DFT results

Q: What does r²SCAN give for ordered Ta₀.₅Nb₀.₅C [P-6m2]?
A: The enthalpy of formation is -0.58 eV atom⁻¹.

Q: What does r²SCAN give for HgF2 [Fm-3m] (at 6 GPa) (remark: doubtful)?
A: The calculated minimum direct band gap is 1.433 eV.